titanium vanadium oxide (TiV₃O₈) (P1, no. 1)
functional: r2SCAN+U
rigidity modulus: 61.2 GPa
Young's modulus: 164 GPa
transverse contraction ratio: 0.34
theoretical density: 3.92 g/cm^3
K: 167 GPa
universal anisotropy index A^U: 0.28

intermetallic Sc₂NiGa₃ (Cm, no. 8)
functional: r2SCAN
stiffness matrix element C46: 4.7 GPa

barium magnesium thorium sulfide (Ba₂MgThS₅) (Cmc2₁, no. 36)
functional: r2SCAN+rVV10
Ba 5p orbital occupancy per atom: 6.0
Ba 5p-band center vs. VBM (occupied states): -11.56 eV
Th 6d orbital occupancy per atom: 2.3
Th 5f orbital occupancy per atom: 0.7
Th 5f-band center vs. VBM (occupied states): -1.10 eV
S 3p orbital occupancy per atom: 5.1

potassium praseodymium bismuth sulfide (K₂PrBiS₄) (P2/m, no. 10)
functional: r2SCAN+rVV10
electron density-of-states effective mass: 0.84 m₀
conduction-band effective DOS at 300 K: 1.9e+19 per cm³
ΔE to next CB: 0.29 eV
hole eff. mass: 1.1 m₀
hole DOS effective mass: 3.3 m₀
valence-band effective DOS at 300 K: 1.5e+20 per cm³